First-principles data

When CrPO5H (space group No. 2) is calculated with r2SCAN+U, the 3d-projected local density of states at the Fermi level per eV per chromium atom is 0.19, the 1s-projected local density of states at the Fermi level per eV per hydrogen atom is 0.00, the 3p-projected local density of states at the Fermi level per eV per phosphorus atom is 0.004 and the 2p-projected local density of states at the Fermi level per eV per oxygen atom is 0.050.

When In4Ni2Y5 (space group No. 55) is calculated with r2SCAN, the average volume of yttrium atoms by Bader partitioning is 17.2 Å^3, the average volume of nickel atoms by Bader partitioning is 22.1 Å^3 and the average volume of indium atoms by Bader partitioning is 31.7 Å^3.